First-principles data

HfAsI (P3m1, No. 156), +1% biaxial strain in the (0001) plane by PBE+D3(BJ) => lattice parameter a 3.893 Å, length of lattice vector c 6.332 Å, mass density 7.598 g/cm³, mean nearest-neighbour distance 2.742 Å, shortest As nearest-neighbour distance 2.603 Å, longest As bond length in the first coordination shell 2.603 Å
LiGaSSe (P3m1, No. 156) by PBE+D3(BJ) => lattice parameter a 3.862 Å, length of lattice vector c 12.94 Å, mass density 3.729 g/cm³, mean nearest-neighbour distance 2.404 Å, shortest Ga nearest-neighbour distance 2.442 Å, longest Ga bond length in the first coordination shell 2.501 Å